Computed values

formula, system, method, remark, result
a-In-Zn-O (cation ratio In:Zn = 5:1), "In atom (bonded to 6 O; 2.61 Å from the defect) (the higher in coupling of 2 such) at interstitial H (charge -1; as a hydroxyl; nearest metals Zn at 2.5 Å, In at 2.6 Å, In at 2.6 Å, In at 2.7 Å and In at 3.1 Å)", DFT (r2SCAN), "such values missed their lab check, which had only other elements; a learned potential made the glass; it may ionize in a larger cell; metals trap two of the electrons, and in HSE06 such forms are almost never as stable as charge +1; includes a lasting rearrangement of the glass", ¹¹⁵In C_Q 149 MHz; electric field gradient asymmetry parameter 0.36
a-In-Zn-O (cation ratio In:Zn = 2:1), "In atom (bonded to 4 O; 3.79 Å from the defect) at an O vacancy (charge 0; the missing O was bonded to 3 In and 1 Zn; nearest metals In at 1.6 Å, In at 2.1 Å, In at 2.4 Å, Zn at 2.7 Å and In at 3.7 Å)", HSE06 on r2SCAN geometries, "such values missed their lab check, which had only other elements; a learned potential made the glass; it may ionize in a larger cell; the sign means little, as η is near 1", ¹¹⁵In C_Q -267 MHz
a-In–Ga–Zn–O with cation ratio In:Ga:Zn = 2:1:3, "In atom (with a share of the trapped electrons; neighbours O at 2.09, 2.12, 2.27 and 2.54 Å; nearest metal Zn at 2.54 Å; 5.04 Å from the defect) at interstitial H (charge -1; as a hydroxyl; nearest metals Zn at 2.3 Å, Zn at 2.4 Å, Zn at 2.5 Å, Zn at 2.6 Å and In at 2.8 Å)", DFT (r2SCAN), "such values missed their lab check, which had only other elements; a learned potential made the glass; metals trap two of the electrons, and in HSE06 such forms are almost never as stable as charge +1; includes a lasting rearrangement of the glass", ¹¹⁵In C_Q -470 MHz; electric field gradient asymmetry parameter 0.25
a-In–Ga–Zn–O with cation ratio In:Ga:Zn = 3:2:1, "In atom (bonded to 6 O; 3.02 Å from the defect) at interstitial H (charge -1; as a hydroxyl; nearest metals Ga at 2.3 Å, In at 2.5 Å, Ga at 2.5 Å, In at 2.6 Å and In at 2.9 Å)", DFT (r2SCAN), "such values missed their lab check, which had only other elements; a learned potential made the glass; metals trap two of the electrons, and in HSE06 such forms are almost never as stable as charge +1; includes a lasting rearrangement of the glass; the sign means little, as η is near 1", ¹¹⁵In C_Q 111 MHz; electric field gradient asymmetry parameter 0.92